First-principles data

With LAK on r2SCAN geometries, we obtain for an O atom (bonded to 1 In and 2 Ga; 3.26 Å from the defect) at an O vacancy (charge +2; the missing O was bonded to 1 In, 1 Ga and 2 Zn; nearest metals Zn at 2.1 Å, In at 2.2 Å, Zn at 2.3 Å, Ga at 2.6 Å and Ga at 3.6 Å) in non-crystalline InGaZnO4 formed by cooling at 3 kelvin per picosecond (remark: such values missed their lab check; a learned potential made the glass; includes a lasting rearrangement of the glass) a quadrupole coupling C_Q of ¹⁷O of 6.15 MHz.